First-principles data

DFT-r2SCAN run on Pd₈Zn₂P in #12 finished: average P-site bond length (12 nearest neighbors) = 2.749 Å